{"compound": "B33 NiTi", "space_group": "Cmcm", "method": "DFT (LDA)", "N(E) within ~0.2 eV of EF [states/eV per atom]": 0.713, "mean Fermi speed [10⁵ m/s]": 2.092}
{"compound": "Sr2MgAu", "space_group": "R3m", "method": "MS-B86bl", "N(E) within ~0.2 eV of EF [states/eV per atom]": 0.729, "mean Fermi speed [10⁵ m/s]": 4.814}
{"compound": "NiAs-type SnCu", "space_group": "P63/mmc", "system": "-1.2% biaxial strain in the (10-10) plane", "method": "TM", "N(E) within ~0.2 eV of EF [states/eV per atom]": 0.319, "mean Fermi speed [10⁵ m/s]": 11.49, "strain energy per atom [meV atom⁻¹]": 1.836, "average in-plane normal stress (+ tensile, − compressive) [GPa]": -1.416}
{"compound": "trigonal NbSTe", "space_group": "P3m1", "system": "same cell size and shape as VSTe", "method": "DFT-HSE06", "N(E) within ~0.2 eV of EF [states/eV per atom]": 0.648}
{"compound": "tetragonal PdCo2Ni", "space_group": "P4mm", "method": "vdW-DF-cx", "N(E) within ~0.2 eV of EF [states/eV per atom]": 1.051, "mean Fermi speed [10⁵ m/s]": 3.240, "spin polarization P close to the Fermi level [%]": -65.83, "largest atomic spin magnetic moment [μ_B]": 1.713}
{"compound": "tetragonal Al6MoNb", "space_group": "P4/mmm", "method": "DFT-PBEsol", "N(E) within ~0.2 eV of EF [states/eV per atom]": 0.499}
{"compound": "tetragonal VMo2HfC4", "space_group": "I4/mmm", "system": "same cell size and shape as HfNb2VC4", "method": "r²SCAN+D3(BJ)-ATM+SOC", "N(E) within ~0.2 eV of EF [states/eV per atom]": 0.560}
{"compound": "tetragonal In6ScY", "space_group": "P4/mmm", "method": "DFT-PBEsol", "N(E) within ~0.2 eV of EF [states/eV per atom]": 0.562, "isotropic shear modulus μ (Hill approximation) [GPa]": 38.80, "Young's modulus (Voigt–Reuss–Hill average) [GPa]": 97.07, "elastic tensor component C11 [GPa]": 106.9, "elastic tensor component C12 [GPa]": 53.33, "elastic tensor component C13 [GPa]": 37.92}
{"compound": "hexagonal VSSe", "space_group": "P6_3mc", "method": "DFT (LDA)", "N(E) within ~0.2 eV of EF [states/eV per atom]": 0.774, "largest atomic spin magnetic moment [μ_B]": 0.000}
{"compound": "tetragonal CuIr2Ta", "space_group": "I4/mmm", "system": "+1.6% (001) biaxial strain, out-of-plane dimension fixed", "method": "DFT-r2SCAN", "N(E) within ~0.2 eV of EF [states/eV per atom]": 0.469, "mean Fermi speed [10⁵ m/s]": 5.678, "strain energy per atom [meV atom⁻¹]": 12.69, "average in-plane normal stress (+ tensile, − compressive) [GPa]": 8.500}
{"compound": "L12 SnPt3", "system": "-0.5% isotropic strain within the (111) plane", "method": "vdW-DF-C09", "N(E) within ~0.2 eV of EF [states/eV per atom]": 0.311, "mean Fermi speed [10⁵ m/s]": 3.056, "strain energy per atom [meV atom⁻¹]": 0.836, "average in-plane normal stress (+ tensile, − compressive) [GPa]": -1.674}
{"compound": "monoclinic CuRhTe4", "space_group": "P2/m", "system": "[100] axis strained uniaxially by +0.8%", "method": "DFT-PBEsol", "N(E) within ~0.2 eV of EF [states/eV per atom]": 0.446, "strain energy per atom [meV atom⁻¹]": 0.317, "longitudinal stress in uniaxial tension (+) or compression (−) [GPa]": 0.470}
{"compound": "tetragonal CoSc2", "space_group": "I4/mcm", "method": "DFT (LDA)", "N(E) within ~0.2 eV of EF [states/eV per atom]": 1.260}
{"compound": "FePdPt2", "space_group": "P4/mmm", "method": "DFT-HSE06", "N(E) within ~0.2 eV of EF [states/eV per atom]": 0.421, "isotropic shear modulus μ (Hill approximation) [GPa]": 92.57, "Young's modulus (Voigt–Reuss–Hill average) [GPa]": 244.4, "elastic tensor component C11 [GPa]": 315.5, "elastic tensor component C12 [GPa]": 182.3, "elastic tensor component C13 [GPa]": 183.7}
{"compound": "hexagonal Al3Ga2ZnMg3", "space_group": "P-62m", "method": "r²SCAN+SOC", "N(E) within ~0.2 eV of EF [states/eV per atom]": 0.279}
{"compound": "rhombohedral AlZnPdBa", "space_group": "R3m", "method": "rMS-RPBEl", "N(E) within ~0.2 eV of EF [states/eV per atom]": 0.670, "mean Fermi speed [10⁵ m/s]": 5.059}